LDA gives a sheet of HfSnS4 [C2/m] (2 layers) (remark: doubtful: the k-points may have missed a band edge, or a crossing of bands) an electron affinity χ of 6.57 eV.
r²SCAN predicts that a sheet of CoSBr [Pmmn, no. 59] (2 layers) has an electron affinity χ of 5.80 eV.
GGA-PBE predicts that a (11$\bar{2}$0)-oriented bismuth arsenide surface [R3m, no. 160] (8.4 Å film) has an electron affinity χ of 4.34 eV.
GGA-PBEsol predicts that the (010) surface of MgZnO2 [C2/m] (6.0 Å film) has an electron affinity χ of 3.88 eV.